First-principles data

Q: What does DFT-r2SCAN give for a near-interface O dangling bond (one Si back-bond) for SiO2 on Si0.75Ge0.25(001) biaxially strained to the Si lattice constant (5.3 Å into the amorphous SiO2 from interface 1, total charge +1, reaction: O-H + H on an anion → bare O + H2) (remark: one path at one site in one model; only H's modes are counted; not checked against measurements)?
A: The vibrational zero-point term in the forward activation barrier for ¹H is -0.266 eV, the zero-point correction to the forward migration or reaction barrier for ²H is -0.188 eV, the ΔZPE of the reverse barrier with hydrogen is -0.037 eV, the ZPVE correction to the reverse reaction barrier with D is -0.026 eV, the zero-point energy correction to the reaction energy, with hydrogen is -0.229 eV and the ΔE_ZPE (reaction, D) is -0.162 eV.

Task: estimate the DFT-r2SCAN result for a Ge dangling bond (backed by two Si and one Ge) near the interface of SiO2 on relaxed Si0.5Ge0.5(001) (0.9 Å into the Si0.5Ge0.5 from interface 1, total charge 0, reaction: Ge-H + H2O → Ge-OH + H2) (remark: one path at one site in one model; only H's modes are counted; not checked against measurements).
Answer: vibrational zero-point term in the forward activation barrier for ¹H -0.182 eV, zero-point correction to the forward migration or reaction barrier for ²H -0.129 eV, ΔZPE of the reverse barrier with hydrogen -0.097 eV, ZPVE correction to the reverse reaction barrier with D -0.069 eV, zero-point energy correction to the reaction energy, with hydrogen -0.084 eV and ΔE_ZPE (reaction, D) -0.060 eV

Task: estimate the rev-vdW-DF2 result for the reaction Ru(Me-amd)2(CO)2* + O* → Ru(CH3NC(CH3)NCH2)(Me-amd)(CO)2* + OH* on Ru(0001) (Me-amd: N,N'-dimethylacetamidinate) (remark: the barrier may be far too high, as the path may not begin at the reactant's lowest pose).
Answer: ZPE correction to Ea,fwd -0.14 eV